KCdAs (space group P4/nmm) / r²SCAN / formation energy from the elements: -0.6 eV per atom
monoclinic WNb2C3 (space group Cm) / r2SCAN+SOC / formation energy from the elements: -0.2 eV per atom
monoclinic AgGaSTe (space group Cc) / PET-MAD-S 1.6 (machine-learned potential) / formation energy from the elements: -0.5 eV per atom
cubic Ge3P4 (space group Fd-3m) / r2SCAN+SOC / formation energy from the elements: 0.3 eV per atom
BaMgAuGa2 (space group Imm2) / vdW-DF2 / formation energy from the elements: -0.6 eV per atom
cubic Hf3NbCN3 (space group Pm-3m) / LDA / formation energy from the elements: -1.7 eV per atom
ZrLiSi (space group P-6m2) / GGA-PBEsol / formation energy from the elements: -0.5 eV per atom
TiZn6Rh (space group Fm-3m) / PET-OMat-S (machine-learned potential) / formation energy from the elements: -0.2 eV per atom
monoclinic Pd4Au (space group C2/m) / PET-OMat-S (machine-learned potential) / formation energy from the elements: 0.0 eV per atom
hexagonal NbTiSi (space group P-62m) / BLYP / formation energy from the elements: -0.5 eV per atom
LaGdLu2Co4Si4 (space group Imm2) / HSE (remark: doubtful: it relaxed to a cell whose proportions differ from the given one's by over 8%) / formation energy from the elements: -0.6 eV per atom
cubic LiAlC (space group F-43m) / WC / formation energy from the elements: -0.1 eV per atom
orthorhombic Ba5SSe4 (space group Immm) / MACE-MPA-0 (machine-learned potential) / formation energy from the elements: -2.1 eV per atom
trigonal HfZr2S4Se2 (space group P-3m1) / optB88-vdW / formation energy from the elements: -1.7 eV per atom
tetragonal TaNbCo6 (space group P4/mmm) / r2SCAN+rVV10 / formation energy from the elements: 0.0 eV per atom
orthorhombic Sc3Mo (space group Immm) / GGA-PBEsol / formation energy from the elements: 0.2 eV per atom
tetragonal MoWO4 (space group P-421m) / r²SCAN / formation energy from the elements: -2.1 eV per atom
cubic Cr6AlGe (space group Pm-3) / r2SCAN+rVV10 (remark: doubtful: the reference from which the result counts may be unsound) / formation energy from the elements: 0.1 eV per atom
cubic Li2WO4 (space group Fd-3m) / GGA-PBEsol / formation energy from the elements: -2.3 eV per atom [experiment: Li2WO4 (R-3): formation enthalpy -1603 kJ/mol]
ScTiN2 (space group R-3m) / r²SCAN / formation energy from the elements: -2.1 eV per atom
trigonal Ta5ZrC3 (space group P3m1) / r2SCAN-L (remark: doubtful: it includes the strain energy of another functional's geometry) / formation energy from the elements: -0.7 eV per atom
hexagonal HfAuZn (space group P-6m2) / GGA-PBEsol / formation energy from the elements: -0.4 eV per atom
monoclinic Sc2Se2O6ClF (space group Pm) / SevenNet-l3i5 (machine-learned potential) / formation energy from the elements: -2.1 eV per atom
In4AlN3Sb2 (space group Cm) / HSE (remark: doubtful: it includes the strain energy of another functional's geometry) / formation energy from the elements: 0.0 eV per atom
tetragonal ScZrCoZn (space group P4mm) / mBEEF (remark: doubtful: it includes the strain energy of another functional's geometry) / formation energy from the elements: -0.4 eV per atom
tetragonal Mo2RhAl (space group P4/mmm) / GGA-PBEsol / formation energy from the elements: -0.2 eV per atom
tetragonal Sc2NiAg (space group P4/mmm) / RPA@r2SCAN / formation energy from the elements: -0.4 eV per atom
LaCu3Si (space group P4mm) / HSE (remark: doubtful: it includes the strain energy of another functional's geometry) / formation energy from the elements: -0.3 eV per atom
trigonal Ge4SnC3 (space group P3m1) / HSE / formation energy from the elements: 0.7 eV per atom
hexagonal HfMoNi6 (space group P-6m2) / MS1 / formation energy from the elements: -0.3 eV per atom
orthorhombic Fe2Rh4SnPb (space group Cmmm) / GAM (remark: doubtful: it includes the strain energy of another functional's geometry) / formation energy from the elements: -0.3 eV per atom
Nb3Ir (space group Pm-3n) / rev-vdW-DF2 / formation energy from the elements: -0.4 eV per atom